Computed values

We ran r2SCAN+U+rVV10 on tetragonal Cs$_2$MnI$_2$Br$_4$ (I4/mmm) and found that its site-averaged Mn spin moment (incl. induced contributions) is 3 μB.

When tetragonal ZnIn$_2$CrF$_6$ (I4/mmm) is calculated with r2SCAN+U, the site-averaged Cr spin moment (incl. induced contributions) is 4 μB.

We ran r2SCAN+U on MnFeF4 (Pnc2) and found that its site-averaged Mn spin moment (incl. induced contributions) is 5 μB and its site-averaged Fe spin moment (incl. induced contributions) is 4 μB.

We ran r2SCAN+U+rVV10 on monoclinic InTiI$_4$ (C2/m) and found that its site-averaged Ti spin moment (incl. induced contributions) is 1 μB.

When tetragonal Sr$_2$BiFeO$_6$ (I4/m) is calculated with r2SCAN, the site-averaged Fe spin moment (incl. induced contributions) is 4.78 μB.

When Sr2CoPdO5 (Cmc21) is calculated with r2SCAN, the site-averaged Co spin moment (incl. induced contributions) is 2.85 μB.

We ran r2SCAN+U on tetragonal LiFeInF$_6$ (P4$_2$nm) and found that its site-averaged Fe spin moment (incl. induced contributions) is 4 μB.

We ran r2SCAN+U+rVV10 on trigonal Rb$_3$Cd$_2$NiCl$_9$ (P-3m1) and found that its site-averaged Ni spin moment (incl. induced contributions) is 2 μB.

When tetragonal V$_2$FeRh (P4/mmm) is calculated with r2SCAN, the site-averaged V spin moment (incl. induced contributions) is 1.56 μB and the site-averaged Fe spin moment (incl. induced contributions) is 2.27 μB.

We ran r2SCAN+U on Eu2SeI2 (R-3m) and found that its site-averaged Eu spin moment (incl. induced contributions) is 6.97 μB.

When monoclinic Cs$_4$Rb$_2$ZnFeO$_5$ (Cm) is calculated with r2SCAN+U, the site-averaged Fe spin moment (incl. induced contributions) is 4 μB.

We ran r2SCAN on cubic Sr$_2$GaRuO$_6$ (Fm-3m) and found that its site-averaged Ru spin moment (incl. induced contributions) is 2.88 μB.